First-principles data

According to HSE06, a (11-20) slab of AuCs<sub>5</sub>As<sub>2</sub> (space group R-3m) (9.2 Å film) has a calculated band gap E<sub>g</sub> of 0.37 eV.

According to r2SCAN, VMn5Ga4 (space group P4/mmm) (remark: doubtful) has a calculated band gap E<sub>g</sub> of 0.00 eV.

According to HSE06, the (100) surface of Rh3Pt (space group I4/mmm) (7.6 Å film) has a calculated band gap E<sub>g</sub> of 0.00 eV.

At the AM05 level, the (101) surface of NiAuIn4 (space group P4/mmm) (14.6 Å film) shows a calculated band gap E<sub>g</sub> of 0.00 eV.